{"compound": "Ge dangling bond (backed by two Si and one Ge) with Sb in place of the Ge near the interface of SiO2 on relaxed Si0.5Ge0.5(001)", "system": "Si0.5Ge0.5 side of interface 1, d = 0.9 Å", "method": "HSE06 hybrid DFT", "remark": "one site in one model; one charge is only metastable; this method missed its lab check", "ε(+1/0) − E_VBM, Si0.5Ge0.5 [eV]": -1.46}